First-principles data

- Sc₂CrMoN₄ (P1, #1): r²SCAN density 5.88 g/cm³, energy above competing phases 57 meV/atom, cohesive energy 5.94 eV/atom